Calculated properties

## glassy ZrSiOxNy (Zr:Si = 67:33, O:N = 78:22)
r²SCAN+rVV10 results
remark: a learned potential made the glass
mean Born effective charge of nitrogen: -2.82 e
mean Born effective charge of oxygen: -2.39 e
mean Born effective charge of silicon: 3.56 e
mean Born effective charge of zirconium: 4.91 e

## amorphous Al49Y29Hf22 oxide
r²SCAN+rVV10 results
remark: a learned potential made the glass
mean Born effective charge of aluminum: 2.80 e
mean Born effective charge of hafnium: 4.62 e
mean Born effective charge of oxygen: -2.15 e
mean Born effective charge of yttrium: 3.72 e